α-cristobalite SiO2(101) with 4.9 single silanols per nm², reaction Zr-O-H* + Zr(NMe2)4 → Zr-O-Zr(NMe2)3* + HNMe2 (next cycle's ligand exchange; following O-H* + ZrCl4 → O-ZrCl3* + HCl and then O-ZrCl3* + H2O → O-ZrCl2(OH)* + HCl and then O-ZrCl2(OH)* + H2O → O-ZrCl(OH)2* + HCl and then O-ZrCl(OH)2* + H2O → O-Zr(OH)3* + HCl; the grafted Zr is bonded to one O and one OH of the surface), 1.63 nm² cell / HSE06-D3(BJ)//r2SCAN+rVV10 / lowest unoccupied eigenvalue of the final-state slab (E_vac = 0, any gas-phase product removed): -1.26 eV
(110) face of silicon with one hydrogen atom chemisorbed on every outermost atom, reaction Si-H* + InMe3 → Si-InMe2* + CH4 (ligand exchange on a hydrogen-ended surface), slab area 1.25 nm² per cell / r2SCAN+rVV10 (remark: its k-points omit Γ, so the gap may be too wide) / lowest unoccupied eigenvalue of the final-state slab (E_vac = 0, any gas-phase product removed): -3.14 eV
hydroxylated monoclinic ZrO2(001), with 7.5 bridging OH per nm², reaction O-H* + WF6 → O-WF5* + HF (first ligand exchange), 1.07 nm² cell / HSE06-D3(BJ)//r2SCAN+rVV10 / lowest unoccupied eigenvalue of the final-state slab (E_vac = 0, any gas-phase product removed): -4.24 eV